DFT results

Compound & Space group & Case & Functional & Remark & Result \\
\hline
orthorhombic AgAl$_{3}$ & Pmmm, no. 47 & - & r2SCAN & - & bulk modulus B 95 GPa \\
Ga3Al3As4Sb2 & Cm & - & PBEsol & - & ΔE$_{f}$ -0.24 eV per atom \\
BaMgAuAg & R3m & - & PBEsol & - & near-Fermi-level density of states (DOS, window half-width ≈ 0.2 eV) 0.507 states/eV per atom; average electron speed at the Fermi level 5.861 10⁵ m/s; modulus of rigidity (Hill average) 19.89 GPa; VRH Young's modulus 51.51 GPa; elastic modulus C$_{11}$ 83.80 GPa; elastic modulus C$_{12}$ 36.98 GPa \\
La4N2S3 & C2/c & +1.5% uniaxial strain along [010] & PBEsol & - & volume per atom 22.9 Å^3/atom \\
GeSi2 & C2/m & - & r2SCAN & - & ΔE$_{f}$ 0.01 eV per atom \\
tetragonal diplatinum silicide (Pt$_{2}$Si) & I4/mmm, no. 139 & - & PBEsol & - & near-Fermi-level density of states (DOS, window half-width ≈ 0.2 eV) 0.344 states/eV per atom; average electron speed at the Fermi level 7.782 10⁵ m/s \\
tetragonal LiBaTlSb$_{2}$ & I-4m2, no. 119 & - & PET-OMat-S (machine-learned potential) & - & ΔE$_{f}$ -0.56 eV per atom \\
trigonal LaY$_{2}$LuO$_{6}$ & P3m1, no. 156 & -1% biaxial strain in the (0001) plane & r2SCAN & - & frequency of the lowest Γ-point optical mode (negative values denote imaginary frequencies) 67.15 cm⁻¹; orientationally averaged electronic relative permittivity ε$_{r}$,∞ 4.252; polarization-averaged long-wavelength refractive index 2.062; optical anisotropy Δn (n$_{e}$ − n$_{o}$) -0.050 \\
rhombohedral MgZnO$_{2}$ & R3m, no. 160 & at 4 GPa & r2SCAN+D4 & - & frequency of the lowest Γ-point optical mode (negative values denote imaginary frequencies) 115.7 cm⁻¹; orientationally averaged electronic relative permittivity ε$_{r}$,∞ 3.443; polarization-averaged long-wavelength refractive index 1.855; optical anisotropy Δn (n$_{e}$ − n$_{o}$) -0.029 \\
tetragonal SiGe$_{4}$C & I-4m2, no. 119 & at 3 GPa & r2SCAN & - & volume per atom 17.8 Å^3/atom \\
Pb3Ge5 & Pmm2 & on the lattice of Sn3Ge5 & LDA & - & near-Fermi-level density of states (DOS, window half-width ≈ 0.2 eV) 0.151 states/eV per atom \\
rhombohedral Sr$_{4}$P$_{2}$BrI & R-3m, no. 166 & - & PBEsol & - & frequency of the lowest Γ-point optical mode (negative values denote imaginary frequencies) 39.49 cm⁻¹; orientationally averaged electronic relative permittivity ε$_{r}$,∞ 5.801; polarization-averaged long-wavelength refractive index 2.409 \\
L12 Ni3Ge & Pm-3m & +0.8% uniaxial strain along [111] & LDA & - & near-Fermi-level density of states (DOS, window half-width ≈ 0.2 eV) 0.562 states/eV per atom; average electron speed at the Fermi level 1.470 10⁵ m/s; strain energy 0.634 meV/atom; σ$_{uniaxial}$ (tensile > 0) 2.510 GPa \\
trigonal ScNi$_{2}$P$_{2}$ & P-3m1, no. 164 & - & r2SCAN+rVV10 & - & ΔE$_{f}$ -0.99 eV per atom \\
trigonal ScInAlN$_{3}$ & P3m1, no. 156 & - & DD-PBE0 & - & computed bandgap 2.56 eV \\
rhombohedral Al$_{5}$P$_{2}$AsSb$_{2}$ & R3m, no. 160 & - & LDA & - & harmonic mean of the directional hole effective masses 0.268 m_0 \\
As1 Br5 K2 & C2 & on the lattice of K2SbBr5 & HSE06 & - & computed smallest direct gap 3.041 eV \\
orthorhombic Hf$_{2}$PdSi$_{2}$ & Immm, no. 71 & at 4.5 GPa & LDA & - & near-Fermi-level density of states (DOS, window half-width ≈ 0.2 eV) 0.522 states/eV per atom \\
rhombohedral Sc$_{2}$PbZrO$_{6}$ & R3, no. 146 & - & SevenNet-0 (machine-learned potential) & - & ΔE$_{f}$ -2.98 eV per atom \\
tetragonal Rb$_{2}$Ca$_{2}$H$_{4}$ClF & I4/mmm, no. 139 & - & SG4 & - & ΔE$_{f}$ -1.13 eV per atom \\
BaSr2Ca2O5 & C2/m & - & MACE-MPA-0+D3(BJ) (machine-learned potential) & - & volume per atom 16.6 Å^3/atom \\
In2GaB6 & R-3m & - & LDA & - & volume per atom 10.6 Å^3/atom \\
tetragonal TaNb$_{2}$ & P4/mmm, no. 123 & - & r2SCAN+SOC & - & computed bandgap 0.00 eV \\
orthorhombic BeAg₂I₂Br₂ & Fmm2, orthorhombic & - & CAM-B3LYP & doubtful: it includes the strain energy of another functional's geometry & mixing energy relative to BeAg$_{2}$I$_{4}$ and BeAg$_{2}$Br$_{4}$ in the I-42m structure 0.240 meV/atom \\